optB88-vdW//r2SCAN+rVV10 run on Ru(0001) (clean surface), reaction Ru(EtCp)2 → C14H17Ru* + H* (by C-H scission; Ru(EtCp)2 = bis(ethylcyclopentadienyl)ruthenium) at a full inhibitor layer of N,N-dimethylaniline (bound by PhNMe2 → C8H10N* + ½ H2; 1.9 per nm²), less one molecule per cell,, cell footprint 1.57 nm² (remark: not checked against measurements) finished: ΔE, separated reactants → adsorbed products = -1.73 eV